DFT results

At the r²SCAN+rVV10 level, RhAt3 [C2/m] shows an electron affinity EEA of the free-standing monolayer of 4.07 eV, a monolayer thickness between outermost atomic centers of 3.14 Å, a lattice strain on going from bulk to free-standing monolayer of -0.2 %, an interlayer spacing in the crystal of 6.64 Å and a closest atomic contact between neighboring layers of 4.10 Å.